DFT results

Q: What does DFT (r2SCAN) give for Ba2PtPuO6 (C2/m, no. 12)?
A: The sizes of spin moments (with spin-orbit coupling, Pu) is 1.97 μB and the net spin moment (with spin-orbit coupling) is 1.92 μB per formula unit.